- HoNiSn (space group Pnma): DFT-r2SCAN Im ε_inter at ħω = 0.5 eV 33, Im ε_inter at ħω = 0.75 eV 18, Im ε_inter at ħω = 1 eV 19, Im ε_inter at ħω = 1.25 eV 19, Im ε_inter at ħω = 1.5 eV 19, Im ε_inter at ħω = 2 eV 15
- Ti2Ir3In2 (space group R-3m): DFT-r2SCAN Im ε_inter at ħω = 3 eV 23, Im ε_inter at ħω = 5 eV 11